Ba5Sb3 (space group P63/mcm), neutral Sb vacancy, 32-atom cell | MS0 | density of states N(E) averaged over approximately E_F ± 0.4 eV 0.476 states/eV per atom
Z-phase CrNbN, Sn_{Cr}, 1 out of 8 | GGA-PBEsol | density of states N(E) averaged over approximately E_F ± 0.4 eV 0.469 states/eV per atom
Zn3CuNb2 (space group P6_3/mmc, hexagonal), neutral Vac_{Nb}, periodic cell with 36 atoms | r²SCAN | density of states N(E) averaged over approximately E_F ± 0.4 eV 0.657 states/eV per atom
WNbCu6Te8 (space group P-4m2, tetragonal) | HSE12s | density of states N(E) averaged over approximately E_F ± 0.4 eV 0.420 states/eV per atom
Ga2Zn6SrBa5 (space group P1, triclinic), middle pair | r2SCAN+SOC | density of states N(E) averaged over approximately E_F ± 0.4 eV 0.773 states/eV per atom
AlZnZr2 (space group I4/mmm, tetragonal), Ga_{Al}, 1 out of 8 | r²SCAN | density of states N(E) averaged over approximately E_F ± 0.4 eV 0.686 states/eV per atom
PrRu2P2 (space group I4/mmm), Y substituting for Pr, 1 in 5 | r²SCAN | density of states N(E) averaged over approximately E_F ± 0.4 eV 0.575 states/eV per atom | spin polarisation of the electronic states near the Fermi level 35.92 % | cell spin magnetic moment 9.232 μB | maximum spin magnetic moment on a single atom 2.036 μB
PtCo8 (space group I4/mmm, tetragonal), neutral O_{i}, periodic cell with 27 atoms | r2SCAN+rVV10 | density of states N(E) averaged over approximately E_F ± 0.4 eV 0.810 states/eV per atom | spin polarisation of the electronic states near the Fermi level -67.19 % | cell spin magnetic moment 46.6 μB | maximum spin magnetic moment on a single atom 2.024 μB
RhCu2Al3 (space group P-3m1), neutral N interstitial, 36-atom cell | HSE | density of states N(E) averaged over approximately E_F ± 0.4 eV 0.217 states/eV per atom
IrMn2Hf3 (space group P4/mmm, tetragonal), Mo_{Hf} (next to 6 Hf and 8 Mn), 16.7% Mo doping | SCAN+rVV10 | density of states N(E) averaged over approximately E_F ± 0.4 eV 0.336 states/eV per atom | cell spin magnetic moment 0.000 μB | maximum spin magnetic moment on a single atom 0.000 μB
Sc3N2 (space group P-3m1), neutral Sc vacancy (3-fold site), 35-atom cell | r²SCAN | density of states N(E) averaged over approximately E_F ± 0.4 eV 0.356 states/eV per atom
PdNi3Si4 (space group I4mm, tetragonal) | r²SCAN | density of states N(E) averaged over approximately E_F ± 0.4 eV 0.279 states/eV per atom
MoNbZr (space group Imma, orthorhombic), W_{Mo}, 12.5% W doping | HSE | density of states N(E) averaged over approximately E_F ± 0.4 eV 0.925 states/eV per atom
4H-niobium diselenide | r²SCAN | density of states N(E) averaged over approximately E_F ± 0.4 eV 0.722 states/eV per atom
ZrTi2Al5 (space group I4/mmm), Ge substituting for Al (next to 8 Al and 4 Zr), 1 in 25 | r²SCAN | density of states N(E) averaged over approximately E_F ± 0.4 eV 0.478 states/eV per atom
AlAg3Au12 (space group P4/mmm, tetragonal), Hg_{Au} (site 2 of 5), 1 out of 24 | GGA-PBEsol | density of states N(E) averaged over approximately E_F ± 0.4 eV 0.293 states/eV per atom